First-principles data

* Lu2SbPO8 (P-42m): r2SCAN+rVV10 E_form -2.91 eV/atom
* Pt3PdSe8 (R-3m), sheet, 1 layer: rev-vdW-DF2 E_form -0.23 eV/atom
* S7Se3Sn3Zr2 (#8), two-dimensional structure, 1 layer: LDA (remark: doubtful: it includes the strain energy of another functional's geometry) E_form -0.83 eV/atom
* corundum-type indium oxide: HSE06 (remark: doubtful: it includes the strain energy of another functional's geometry) E_form -1.65 eV/atom [experiment: formation enthalpy -925.92 kJ/mol (α, 298 K)]